Computed values

compound & system & method & remark & result \\
\hline
N on O's site in a stack of amorphous HfO2 between TiN(001) electrodes with 5.2 more O per nm² & 9.5 Å from the electrode's outer plane at interface 1, in the amorphous HfO2, at a site bonded to 4 Hf, 8.6×10¹³ per cm² & hybrid DFT (HSE06) & one site in one model & charge state at the electrode's Fermi level -1 e; number of Bader electrons that the electrode gains from the defect -0.33; length of the N atom's shortest bond, to Hf 2.05 Å; Bader charge of the N atom -1.77 e \\
V_O in an m-HfO₂(010) stack with Mo(110) electrodes on both sides and 5.6 excess O/nm² & 9.4 Å from the electrode's outer plane at interface 1, in the monoclinic HfO2, at a site bonded to 4 Hf, 9.4×10¹³ per cm² & LAK & one site in one model & charge state at the electrode's Fermi level 0.00 e; number of Bader electrons that the electrode gains from the defect 0.00 \\